HSEsol run on TcUC2 in Pnma, #62, (001) face, 5.5 Å slab finished: calculated band gap = 0.00 eV
GGA-PBEsol run on Ir2MnHf in Fm-3m, #225, (110) face, 6.7 Å slab finished: calculated band gap = 0.00 eV
vdW-DF2 run on TaWReS6 in Cm finished: calculated band gap = 0.47 eV
MS-B86bl run on Al4Ni3Ru2Ti in P4mm, #99 finished: calculated band gap = 0.00 eV
vdW-DF2 run on RuPrSi2 in P2_1/m, #11, (010) face, 4.1 Å slab finished: calculated band gap = 0.00 eV
HSE run on PdRh2La2 in Immm, #71 finished: calculated band gap = 0.00 eV
GGA-PBEsol run on CaSr2Ba3O6 in C2, #5 (remark: doubtful: two programs disagree under PBEsol) finished: calculated band gap = 2.39 eV
SCAN+rVV10 run on InAl3Cd2O8 in R-3m, #166 finished: calculated band gap = 2.38 eV
HSE run on Pd3Pt4Ru in I4/mmm, #139, (100) face, 3.9 Å slab finished: calculated band gap = 0.00 eV
HSE run on LaPdNiSb2 in P4/nmm, (100) surface, 6.8 Å film finished: calculated band gap = 0.00 eV
r²SCAN+rVV10 run on NiPdF6 in R-3, #148, (11-20) face, 7.4 Å slab finished: calculated band gap = 1.04 eV
HSE run on La2SrBaN2Se2 in Pc, #7 finished: calculated band gap = 2.24 eV
HSE run on ScPtAgZn, (110) film, about 9 Å thick, with Au for the outermost Ag finished: calculated band gap = 0.00 eV
HSE run on In3K2 in I4/mmm, #139 finished: calculated band gap = 0.53 eV
HSE run on RuMg3 in I4/mmm, #139, (100) face, 8.2 Å slab finished: calculated band gap = 0.00 eV
HSE run on Ni2NdGe2 in I4/mmm, #139 finished: calculated band gap = 0.00 eV
MVS run on CuYSrSeTe2 in Cmcm, #63 finished: calculated band gap = 1.16 eV
HSE run on RuPdGa2 in Fm-3m, (110) surface, 8.5 Å film finished: calculated band gap = 0.00 eV
r²SCAN run on half-Heusler IrTiAs in F-43m, #216 finished: calculated band gap = 1.12 eV
HISS run on PtSnHfSe6 in R3, #146, 2D sheet, 1-layer finished: calculated band gap = 1.87 eV
LDA run on Rh5Si3 in Pbam, #55 finished: calculated band gap = 0.00 eV
r²SCAN run on In3Rh2, (0001) surface slab, about 11 Å thick, with gallium in place of the outermost indium finished: calculated band gap = 0.00 eV
HSE run on Cu5Ta in P4/mmm, #123, (110) face, 3.8 Å slab finished: calculated band gap = 0.00 eV
PBEsol+SOC run on Hf3UN4 in Pm-3m finished: calculated band gap = 0.00 eV